Calculated properties

interstitial Ga near the interface of amorphous Al2O3 on amorphous InGa3Zn2O8, 1.8 Å into the amorphous InGa3Zn2O8 from interface 1, bonded to 4 O at charge +3, bonded to 3 O + 1 Zn at charge +1
functional: HISS
remark: one site in one model; the glass itself may hold the carrier; includes a wider rearrangement of the stack; not converged with the cell's size; an unsure charge correction; its depth differs with its charge; the same calculation in HSE06 missed its lab check
+3/+1 CTL referenced to the VBM of amorphous InGa$_3$Zn$_2$O$_8$: 3.52 eV

silver [Fm-3m, #225], Nb–vacancy pair, in the lowest-energy configuration along its migration path
functional: RPBE
local moment of the impurity atom: 1.6 μ_B
change in total magnetic moment due to the defect: 2.5 μ_B

reaction Ti(N(CH3)2)2Cl2(g) + 3 SiH3Cl(g) → TiSi2(s) + 2 CH3NCH2(g) + SiCl2(g) + 4 H2(g) + 3 HCl(g)
functional: CCSD(T) with measured sublimation enthalpies and rev-vdW-DF2's formation energy of the solid
enthalpy change of the reaction at 298 K: 5.59 eV

monoclinic zirconia, Nb incorporated on the Zr sublattice, spin magnetic moments of 1 and 2 μB in charge states 0 and -1, respectively
functional: r2SCAN + one-dimensional multiphonon theory with HSE06 coupling
remark: from an extrapolated curve; such values missed their lab check badly, and real capture can be far faster
σ$_n$(T = 300 K) for direct multiphonon capture of an electron at a defect of charge 0: 2.5e-15 cm²